First-principles data

rev-vdW-DF2 run on CH3C(CH)CHC(C)CH2 adsorbed on Ru(10-15) finished: minimum adsorbate–surface C–Ru distance = 2.02 Å, d_max(C-C) within the adsorbate = 1.50 Å